Calculated properties

CH3Br(a) → CH3(a) + Br(a) on the Mo(111) facet by optB88-vdW//rev-vdW-DF2 (remark: not checked against measurements) -> ΔE_rxn (species adsorbed separately) -2.40 eV
CH3N(CH)CH3 + O → CH3N(C)CH3 + OH reaction with all species adsorbed on Ru(0001) by optB88-vdW//rev-vdW-DF2 (remark: not checked against measurements) -> ΔE_rxn (species adsorbed separately) 0.12 eV